Simulation summary

Sc3OsC4 in Immm, orthorhombic
functional: DFT-r2SCAN
remark: not checked against measurements; the lattice has imaginary phonons at 295 K in one or more functionals
ballistic conductance per unit area across the (001) plane: 0.172 ×10¹⁵ S/m²
ballistic conductance per unit area across the (100) plane: 0.302 ×10¹⁵ S/m²
ballistic conductance per unit area across the (010) plane: 0.659 ×10¹⁵ S/m²
ballistic conductance per unit area across the (110) plane: 0.464 ×10¹⁵ S/m²
ballistic conductance per unit area across the (101) plane: 0.297 ×10¹⁵ S/m²
ballistic conductance per unit area across the (011) plane: 0.624 ×10¹⁵ S/m²

bare Si(001)-2×1, band of the bend of SiH bonded to Ge and two Si (2 modes per cell) at the reacting site after the step SiHCl3(g) → SiCl3* + H* (at the two atoms of one dimer (bare Si and bare Ge)), cell area 2.4 nm²
functional: r2SCAN+rVV10
remark: not checked against measurements; the product may have lower forms
IR intensity per cell with the field normal to the surface: 0.3 km/mol

beta-silicon nitride in P63/m, hexagonal, Rh dopant on a Si site (Rh_Si), charge -2, spin 3/2, about Cs symmetry, nucleus: N with 2 Si at 1.64 to 1.65 Å and 1 Rh at 2.00 Å, 2.0 Å from the atom with the most spin
functional: DFT-HSE06
¹⁴N Fermi contact hyperfine constant: 7.33 MHz
axial part b of the ¹⁴N hyperfine interaction (A∥ = a_iso + 2b): -1.34 MHz
CQ(¹⁴N): -1.25 MHz
EFG asymmetry (Vxx − Vyy)/Vzz: 0.59
integrated spin magnetization in the atom's Voronoi volume: 0.182 electrons
net s-electron spin within the atom's projector augmented-wave sphere: 0.008 electrons

rutile germanium dioxide, Si–N complex (Si_Ge–N_O), charge 0, spin 1/2, about C2v symmetry, nucleus: Ge with 5 O at 1.88 to 1.92 Å and 1 N at 1.93 Å, 1.93 Å from the atom with the most spin, mean of 2 alike
functional: PBEsol on HSE06 geometries
remark: the isotropic part lacks core polarization
a_iso(⁷³Ge): 19.1 MHz
⁷³Ge anisotropic hf coupling A_aniso (A∥ = A_iso + 2A_aniso): 0.40 MHz

HfH(cyclo[CCHCHCHCH])Cp(NH) adsorbed on Hf/N-terminated HfN(100)
functional: optB88-vdW//rev-vdW-DF2
remark: the same calculation in rev-vdW-DF2 missed its lab check
formation energy w.r.t. Hf(s) + CH4(g) + NH3(g) + H2(g): 5.46 eV

palladium in Fm-3m, cubic, bound vacancy–iodine pair, I neighboring 12 Pd, incl. vacancy formation, μ_I from I2(g)
functional: r2SCAN+rVV10 on rescaled r2SCAN geometries
remark: not checked against measurements; run without spin, though r2SCAN would give the crystal moments
dissolution energy neglecting zero-point vibrations: 0.31 eV
heat of solution with the ZPE correction calculated in r2SCAN: 0.32 eV

AlCp adsorbed on Al-terminated D023-ZrAl3(110)
functional: r2SCAN+rVV10//rev-vdW-DF2
remark: the same calculation in rev-vdW-DF2 missed its lab check on binding energies
free energy of adsorption with harmonic vibrational contributions at 200 °C and 10 Pa: -0.90 eV
free energy of adsorption with harmonic vibrational contributions at 300 °C and 10 Pa: -0.66 eV
free energy of adsorption with harmonic vibrational contributions at 400 °C and 10 Pa: -0.42 eV

monolayer of MoS2, then modified (S replaced by 2 O: 5.7 per nm²), recoil ejection of Mo from the surface, kick along the outward normal to the Mo atom, which has 3 Mo-S and 3 Mo-O bonds to the surface and lies 3.67 Å below the highest atom, 1.40 nm² cell at 0 K
functional: DFT-r2SCAN
mean Mo–S anchoring bond length, pre-kick: 2.40 angstrom
mean Mo–O anchoring bond length, pre-kick: 2.12 angstrom
pre-kick Bader charge of the kicked Mo: 1.47 e
mean partial charge from Bader analysis on the oxygen attached to it before momentum transfer: -0.91 e
mean partial charge from Bader analysis on the sulfur attached to it before momentum transfer: -0.53 e